Calculated properties

Formula; Space group; Case; Theory; Remark; Result
an extra Y atom in hydrogenated amorphous silicon carbonitride (SiCN:H) with 21% H; -; charge +1, mean over cells; r²SCAN; "the glass is a bond-switching model; the guest binds to a flaw of the glass in some cells"; "Bader net charge q_B of Y at the initial site of the migration path 2.03 e; net spin moment at the start of migration 0.0 μB; first-neighbor distance of Y at the starting point of the migration path 2.12 angstrom; strain energy of the glass in the initial state of migration 3.66 eV"
bixbyite-phase Y2O3 (111) surface after fluorination (3.1 × 10¹⁴ bridging F atoms/cm²); -; "surface Y atom (bonded to 5 O and F, and to O of the adsorbate; 1.2 Å below the adsorbate-free surface's top heavy atom) beside reacted MoO2Cl2 (split into ClMoO2 (on O and Y) and Cl (on Y)), coverage 0.52 per nm²"; r2SCAN on r2SCAN+rVV10 geometries; other products may be lower; "Q_Bader of Y (ground state) 2.22 e; net Bader charge of the core-ionized yttrium atom, core-hole charge included 2.54 e"
HfO4Zr; #7; Y–N defect pair (Y_{Zr}–N_{O}), polar orthorhombic phase, Hf and Zr in alternate (001) planes, charge 0, on the O site with 2 Hf at 2.04 to 2.13 Å and 1 Zr at 2.17 Å, atom: Y with 7 O at 2.16 to 2.99 Å and 1 N at 2.41 Å, part of the defect; r²SCAN; -; QTAIM atomic charge of Y in the ground state 2.23 e
Cu; Fm-3m; cleavage through a sheet of Y on Cu sites in the (100) plane, 3.92 Y per nm² or 1 per 4 primitive cells of the plane, neutral cell, cut between atomic planes 1.79 Å apart, with Y in the crystal before cleaving; r²SCAN; -; "partial charge on yttrium from Bader analysis 1.47 e; shortest yttrium-copper distance 2.527 angstrom"
interstitial Y in amorphous Ru70Ta30; -; relaxed from the largest voids, mean over sites; r²SCAN; a learned potential made the glass; "Bader charge of Y at the transition state of the easiest hop 1.47 e; Bader volume of Y at the transition state of the easiest hop 13.2 Å3; on-site magnetic moment of yttrium at the saddle point of the lowest-activation-energy hop 0 μB; d_NN(Y) at the saddle point of the lowest-barrier hop 2.61 angstrom"